calcium palladium tin germanide CaPdSnGe (R3m, no. 160) by AM05 => N(E) within ~0.2 eV of EF 0.422 states/eV per atom, average Fermi velocity 5.468 10⁵ m/s
molybdenum chromium carbide MoCr₂C (Cmcm, no. 63) by SCAN => N(E) within ~0.2 eV of EF 0.697 states/eV per atom
BaSrIrMg intermetallic (R3m, no. 160) by DFT (r2SCAN) => N(E) within ~0.2 eV of EF 0.750 states/eV per atom
MgLa₂Zn₃ intermetallic (P4/mmm, no. 123), [110]–[001] shear strain: +3% by DFT (PBEsol) => N(E) within ~0.2 eV of EF 0.789 states/eV per atom, elastic strain energy 1.990 meV per atom, shearing stress 0.949 GPa
CsRbOsCl₄Br₂ (I4̄m2, no. 119) by DFT (r2SCAN) (remark: doubtful: the run may have ended in a false, metastable or unconverged electronic or spin state) => N(E) within ~0.2 eV of EF 0.489 states/eV per atom, spin polarization near the Fermi level -100 %
MnCu₄Zn₅ intermetallic (P4/mmm, no. 123) by rSCAN => N(E) within ~0.2 eV of EF 0.345 states/eV per atom, spin polarization near the Fermi level -13.55 %, maximum atom-resolved spin moment 3.340 μ_B
Sc3Ni (Cmcm), -3% biaxial strain in the (001) plane by DFT (PBEsol) => N(E) within ~0.2 eV of EF 1.361 states/eV per atom, elastic strain energy 12.93 meV per atom, mean in-plane stress (negative in compression) -3.695 GPa
ZrMnGe (I4/mmm), +2.25% uniaxial strain along [001] by DFT-LDA => N(E) within ~0.2 eV of EF 0.825 states/eV per atom, spin polarization near the Fermi level 35.77 %, maximum atom-resolved spin moment 1.550 μ_B, elastic strain energy 3.395 meV per atom, uniaxial stress σ (positive in tension) 2.087 GPa
In₄AlNSb₄ (R3m, no. 160) by SCAN+rVV10 => N(E) within ~0.2 eV of EF 0.143 states/eV per atom
ZrMo₂Se₄Te₂ (P3m1, no. 156) by rev-vdW-DF2 => N(E) within ~0.2 eV of EF 0.495 states/eV per atom
zirconium iridium nickel silicide Zr₂IrNi₃Si₄ (P4̄m2, no. 115), +0.5% biaxial strain parallel to (001) by hybrid DFT (HSE06) => N(E) within ~0.2 eV of EF 0.196 states/eV per atom
MnAl₂Pb intermetallic (P6₃/mmc, no. 194) by DFT (r2SCAN) => N(E) within ~0.2 eV of EF 0.514 states/eV per atom, spin polarization near the Fermi level -23.81 %